Compound & Space group & Functional & v_L (polycrystal) [km s⁻¹] & Aggregate shear-wave velocity V_S [km s⁻¹] & θ_D^el [K] \\
\hline
PtNbHf2 & Fm-3m & MACE-MPA-0 (machine-learned potential) & 4.620 & 2.327 & 293.4 \\
CuTi3 & Pm-3n & EAM (force field) & 5.010 & 2.249 & 296.9 \\
In6Ti & Fm-3m & MACE-MPA-0 (machine-learned potential) & 3.239 & 1.667 & 191.5 \\
Cu3Sr2BaO6 & C2/m & DFT (PBEsol) & 5.809 & 3.289 & 456.6 \\
ordered BaAl1.5Ga0.5Te4 & P-42m & DFT (PBEsol) & 2.953 & 1.687 & 172.7 \\
YLaPdCu & F-43m & SevenNet-0 (machine-learned potential) & 3.408 & 1.260 & 149.6 \\
MoW2Ti2Ta & Amm2 & DFT (PBEsol) & 4.985 & 2.461 & 326.6 \\
Pt4InHf5 & C2/m & DFT (r2SCAN) & 3.681 & 1.655 & 201.2 \\
BeNaRb2F6 & Fm-3m & PET-MAD-S 1.6 (machine-learned potential) & 4.377 & 2.264 & 317.1 \\
AlWNbTi & I4/mmm & DFT (PBEsol) & 5.450 & 2.830 & 372.9 \\
ordered La3P2Te0.5Se0.5 & C2/m & hybrid DFT (HSE06) & 4.876 & 2.830 & 305.8 \\
SnAgSb & F-43m & PBEsol+D3 & 3.448 & 1.364 & 158.0 \\
GaAl2InBAs5 & Cm & PET-MAD-S 1.6 (machine-learned potential) & 5.230 & 3.061 & 362.0 \\
ordered Cs0.5Rb0.5O & C2221 & DFT (PBEsol) & 3.081 & 1.443 & 169.1 \\
In4NSbPAs & Cm & MACE-MPA-0 (machine-learned potential) & 4.048 & 2.012 & 227.1 \\
Pt4ZnNb3 & I4/mmm & hybrid DFT (HSE06) & 5.057 & 2.664 & 354.2 \\